Calculated properties

TiPtSSe3 (Pm) by HSE06+D3(BJ) => volume 19.4 Å³ per atom
Hg5SSe3Te (Imm2) by DFT (r2SCAN) => density 7.759 g/cm³, mean distance to the nearest neighbour 2.670 Å, lattice constant a 4.408 Å, lattice constant b 4.408 Å, lattice constant c 30.83 Å, mean distance from the Hg site to its 4 nearest neighbours 2.691 Å
potassium hexafluoroplumbate (P-3m1, #164) by DFT (PBEsol) => volume 16.2 Å³ per atom
magnesium zinc oxide (Mg5ZnO6) (P4/mmm, #123), at 6 GPa by HSE06+BSE => refractive index at 589 nm with excitons 1.890
yttrium copper manganese germanide (YCuMnGe2) (I-4m2, #119) by HISS => net magnetic moment 0.82 μB per atom
scandium digermanide (Cmcm, #63), -1% biaxial strain in the (001) plane by HSE12s => lowest optical phonon at the zone centre (negative if imaginary) 90.52 cm⁻¹
InB3As2Sb2 (C2, #5) by DFT (r2SCAN) => density 5.862 g/cm³, mean distance to the nearest neighbour 2.218 Å, lattice constant a 11.76 Å, lattice constant b 5.380 Å, lattice constant c 5.391 Å, β of the conventional cell 116.1 °
Mg2Ni4AsP3 (Amm2), +5.4% shear strain between [100] and [001] by DFT (r2SCAN) => mean distance to the nearest neighbour 2.353 Å, shortest distance from As to its first shell of neighbours 2.321 Å, longest distance from As to its first shell of neighbours 2.374 Å
intermetallic Zr2Sn (I4/mcm, #140) by PET-MAD-S 1.6 (machine-learned potential) => formation energy -0.50 eV per atom
Ga4As2BiP (I-4, #82), +1.6% biaxial strain in the (110) plane, other dimensions held by HSE12s => theoretical band gap 0.48 eV
KPS3 (Immm, #71) by DFT (PBEsol) => formation energy -0.69 eV per atom
PbSnGe2CSi3 (Pm, #6) by HSE12s => theoretical band gap 0.00 eV
TiAl2Si2 (P-3m1), on the lattice of ScAl2Si2 by hybrid DFT (HSE06) => theoretical band gap 0.00 eV
intermetallic YV2Ga2 (I4/mmm, #139) by AM05 => density of states within about 0.2 eV of the Fermi level 0.977 states/eV per atom
MoSi2-type AlAu2 (I4/mmm, #139), +3% biaxial strain in the (110) plane by r2SCAN+SOC => volume 16.6 Å³ per atom
Cd4S3Se (Pmm2, #25) by HISS => theoretical smallest direct gap 2.271 eV
SrGeSSe (P4/mmm, #123) by hybrid DFT (HSE06) => formation energy -1.07 eV per atom
HfNb2Te6 (P-31m) by PET-OMat-S (machine-learned potential) (remark: doubtful: it includes the strain energy of another functional's geometry) => formation energy -0.54 eV per atom
W2IrCu (I4/mmm) by hybrid DFT (HSE06) => formation energy 0.23 eV per atom
SnPbSSe (R3m, #160), +2.4% biaxial strain in the (0001) plane by SOGGA => volume 26.1 Å³ per atom
Y2O (P63mc) by DFT (PBEsol) => formation energy -1.91 eV per atom
intermetallic W3Mo5 (Im-3m, #229) by DFT (PBEsol) => Poisson's ratio (Hill average) 0.299, longitudinal speed of sound in a polycrystal 5.914 km/s, transverse speed of sound in a polycrystal 3.167 km/s, elastic Debye temperature 422.5 K
CsCl-type rhodium aluminide, -2% biaxial strain in the (110) plane by r2SCAN+rVV10 => density of states within about 0.2 eV of the Fermi level 0.257 states/eV per atom, mean Fermi velocity 5.821 10⁵ m/s, energy relative to the unstrained cell 15.20 meV/atom, mean in-plane stress, positive in tension -9.534 GPa
barium thiosilicate (Ama2, #40), on the lattice of Sr2SiS4 by hybrid DFT (HSE06) => mean distance to the nearest neighbour 2.338 Å, mean distance from the Ba site to its first shell of neighbours 3.083 Å
4H-silver (P63/mmc, #194), -2% biaxial strain in the (0001) plane by PET-OMAD-S (machine-learned potential) (remark: without LO-TO splitting) => highest zone-center phonon frequency 175 cm⁻¹
intermetallic PrScPt2Zn (F222, #22) by DFT (r2SCAN) => net magnetic moment 0.51 μB per atom
WSSe (P-3m1, #164), -2.4% biaxial strain in the (0001) plane, other dimensions held by GFN1-xTB (tight binding) => energy relative to the unstrained cell 15.20 meV/atom, mean in-plane stress, positive in tension -5.936 GPa
SnSi4C5 (P3m1, #156) by DFT (PBEsol) => transverse speed of sound in a polycrystal 5.957 km/s, elastic Debye temperature 870.0 K
intermetallic Ir2CuPtAl4 (C222, #21) by r2SCAN-L => volume 13.9 Å³ per atom
intermetallic SrMgCu (P4/nmm, #129) by PET-OMAD-S (machine-learned potential) => lowest optical phonon at the zone centre (negative if imaginary) 84.78 cm⁻¹
wurtzite beryllium telluride, at 4 GPa by GFN1-xTB (tight binding) => lowest optical phonon at the zone centre (negative if imaginary) 85.52 cm⁻¹
zirconium ruthenium iridium silicide (ZrRuIrSi2) (I-4m2, #119) by SevenNet-0 (machine-learned potential) => formation energy -0.90 eV per atom